Calculated properties

crystal, theory, remark, result
elementary step CCHCCHO* + O* → CCHCCO* + OH* on Ru(10-15), harmonic transition-state theory on rev-vdW-DF2, this method missed its lab check on barriers; a much lower path may exist, "log10 of the forward rate constant in site⁻¹ s⁻¹ at 200 °C and unit coverages -8.6; log10 of the forward rate constant in site⁻¹ s⁻¹ at 300 °C and unit coverages -4.7; log10 of the forward rate constant in site⁻¹ s⁻¹ at 400 °C and unit coverages -2.0; 300 °C reverse rate constant per site at unit coverages, log10(k/s⁻¹) -1.1"
the reaction MoCp(NO)* → Mo(NO)* + (Cp)* on Mo(110), harmonic transition-state theory on rev-vdW-DF2, "this method missed its lab check on barriers; the path may rise further; only an estimate, as no saddle converged", log₁₀ of the forward rate constant kf (s⁻¹) at 200 °C 3.1; log₁₀ of the forward rate constant kf (s⁻¹) at 300 °C 4.9; log₁₀ of the forward rate constant kf (s⁻¹) at 400 °C 6.1
the reaction CH2CHCH(CH2)O* + O* → CH2CH(O)CHCH* + OH* on Ir(111), harmonic transition-state theory on RPBE//rev-vdW-DF2, -, "log10 of the forward rate constant in site⁻¹ s⁻¹ at 200 °C and unit coverages -0.6; log10 of the forward rate constant in site⁻¹ s⁻¹ at 300 °C and unit coverages 1.8; log10 of the forward rate constant in site⁻¹ s⁻¹ at 400 °C and unit coverages 3.5; 300 °C reverse rate constant per site at unit coverages, log10(k/s⁻¹) 4.0"
reaction Rh(MeCp)* → Rh(cyclo[C(CH2)CHCHCHCH])* + H* on Rh(111), harmonic transition-state theory on r2SCAN+rVV10//rev-vdW-DF2, the same calculation in rev-vdW-DF2 missed its lab check on barriers; the slab's lower magnetic state isn't used, "log₁₀ of the forward rate constant kf (s⁻¹) at 200 °C 5.2; log₁₀ of the forward rate constant kf (s⁻¹) at 300 °C 6.5; log₁₀ of the forward rate constant kf (s⁻¹) at 400 °C 7.4; 300 °C reverse rate constant per site at unit coverages, log10(k/s⁻¹) 2.8"